[HSE06 at r2SCAN's lattice] zinc-blende GaAs, Si-for-Ga substitution complexed with a Be-for-Ga substitution (SiGa–BeGa), charge 0, Cs symmetry: Be–As separation averaged over 4 neighbours of the defect's beryllium atom (64-site supercell, single-k-point sampling) = 2.297 Å, Si–As separation averaged over 4 neighbours of the defect's silicon atom (64-site supercell, single-k-point sampling) = 2.399 Å